When MnMoWV [P-43m, cubic] is calculated with MACE-MPA-0 (machine-learned potential), the G_VRH is 97.57 GPa, the Hill-averaged Young's modulus is 260.7 GPa, the highest Γ-point phonon frequency of the simulation cell is 272.1 cm⁻¹, the energy relative to the F-43m ordering is 5.447 meV per atom, the Poisson's ratio (Voigt–Reuss–Hill average) is 0.336 and the polycrystalline longitudinal elastic wave velocity v_l is 5.927 km s⁻¹. When wolframite-type MoMnO4 [P2/c, monoclinic] (-2.25% (001) biaxial strain, out-of-plane dimension fixed) is calculated with HSE06 hybrid DFT, the theoretical E_g is 1.26 eV. When Al2Ga2NAs3 [P-4m2, tetragonal] (ε_biax = +0.75% in the (001) plane) is calculated with HSE06 hybrid DFT, the theoretical lowest direct bandgap is 1.245 eV and the 50th-percentile optical transition energy is 5.252 eV. We ran DFT (PBEsol) on CoRuMo [Amm2, orthorhombic] (ε_biax = -1% in the (001) plane) and found that its theoretical E_g is 0.00 eV. We ran PBEsol+DMFT on TaNi2B4 [Immm] and found that its maximum long-time d-shell magnetic moment in the paramagnetic phase is 0.068 Bohr magnetons, its maximum short-time (τ = 0) d-shell moment is 1.057 Bohr magnetons and its quasiparticle mass renormalisation is 1.181. When Pb2I3Br [P-3m1, trigonal] is calculated with r2SCAN-L, the theoretical E_g is 1.61 eV. When Al3Co2 [P-3m1, trigonal] is calculated with r2SCAN meta-GGA, the near-Fermi-level density of states (DOS, window half-width ≈ 0.2 eV) is 0.758 states/eV per atom. When Ge10SiC [Cm, monoclinic] (P = 4 GPa) is calculated with r2SCAN meta-GGA, the near-Fermi-level density of states (DOS, window half-width ≈ 0.4 eV) is 0.076 states/eV per atom. We ran DFT-LDA on VZrRuN2 [R3m, rhombohedral] and found that its near-Fermi-level density of states (DOS, window half-width ≈ 0.2 eV) is 0.712 states/eV per atom, its spin polarization ratio near the Fermi energy is 14.13 % and its largest local magnetic moment (spin contribution) is 0.982 Bohr magnetons. We ran r2SCAN+D3(BJ) on C2H9N11O8 [C2/c, monoclinic] (P = 1.5 GPa) and found that its change in cell volume is -5.294 %. When r-BN [R3m] (+4.5% shear strain between [1-100] and [11-20]) is calculated with SCAN (remark: doubtful), the direction-averaged hole mass m_h (harmonic mean) is 0.924 m_e. When Zn4MgSTe4 [I-4m2, tetragonal] is calculated with DFT (PBEsol), the formation energy from the elements is -0.52 eV per atom. When C18H4Cl4As4S4 [P-1, triclinic] (uniaxially strained by -1.5% along [001]) is calculated with HSE12s+SOC, the theoretical lowest direct bandgap is 1.445 eV. We ran SG4 on HgCdMgTe3 [C2221, orthorhombic] and found that its formation energy from the elements is -0.39 eV per atom. When Mn2HfAsP [P4/nmm, tetragonal] is calculated with DFT (PBEsol), the near-Fermi-level density of states (DOS, window half-width ≈ 0.4 eV) is 0.734 states/eV per atom, the spin polarization ratio near the Fermi energy is -16.99 %, the largest local magnetic moment (spin contribution) is 1.480 Bohr magnetons and the energy relative to the P4/mmm ordering is -8.243 meV per atom. We ran MACE-MPA-0 (machine-learned potential) on Ba2SrTi3O9 [Amm2] and found that its lowest zone-center optical phonon frequency (negative if imaginary) is -86.04 cm⁻¹. When Ag2ZnGeTe4 [I-42m] is calculated with DFT (PBEsol), the formation energy from the elements is -0.08 eV per atom. In the lab, unstrained Ge (Fd-3m) shows a refractive index of 4.05 (at 3000 nm, 293 K). When Ge [P43212] (+3% biaxial strain in the (100) plane) is calculated with DFT (PBEsol), the strong-absorption edge at α = 10 × 10⁴ cm⁻¹ is 0.943 eV, the optical reflectance for 589 nm light is 64.54 %, the refractive index at 589 nm is 5.379, the extinction coefficient at 589 nm is 4.470, the refractive index at 193 nm is 0.746 and the extinction coefficient at 193 nm is 2.411. We ran r2SCAN meta-GGA on VHf6Sb2 [P-62m, hexagonal] (shear strain of +3.6% between the [1-100] and [0001] directions) and found that its near-Fermi-level density of states (DOS, window half-width ≈ 0.2 eV) is 0.742 states/eV per atom, its strain energy per atom is 7.156 meV per atom and its shear component of the stress tensor is 3.017 GPa. We ran PET-OMat-S (machine-learned potential) on VTi2Si2 [P4/mbm, tetragonal] and found that its formation energy from the elements is -0.71 eV per atom. When Ni3Au4 [I4/mmm] is calculated with PET-OMat-S (machine-learned potential), the lowest zone-center optical phonon frequency (negative if imaginary) is 44.24 cm⁻¹. When Mo2W2SeTe7 [P3m1, trigonal] (+2% strain along [1-100], no Poisson relaxation) is calculated with rev-vdW-DF2, the CBM effective mass is 0.77 m_e. When AlPS2Se2 [P1, triclinic] is calculated with RPA@r2SCAN (remark: doubtful: it includes the strain energy of another functional's geometry), the formation energy from the elements is -0.65 eV per atom. We ran r2SCAN meta-GGA on Mo8V [I4/mmm, tetragonal] (ε_biax = +1.6% in the (001) plane) and found that its volume per atom is 15.7 Å³/atom.